Computed values

Compound & Case & Functional & Remark & Shortest O-Si bond distance [Å] & Maximum O–Si bond length [Å] & Substrate–adsorbate bond distance d(O–La) [Å] \\
\hline
(101) surface of α-cristobalite SiO₂ with a single-silanol density of 4.9 nm⁻² & surface O atom (bonded to 2 Si, and to La of the adsorbate; 1.7 Å below the adsorbate-free surface's top heavy atom) beside the adsorbed product of the step La-O-H* + HfCl4 → La-O-HfCl3* + HCl (earlier: LaCp3 binds at O-H and loses Cp as CpH, then H2O replaces the grafted group's Cp with OH, releasing CpH (twice)), coverage 0.61 per nm² & r2SCAN+rVV10 & the product may have lower forms & 1.63 & 1.64 & 2.86 \\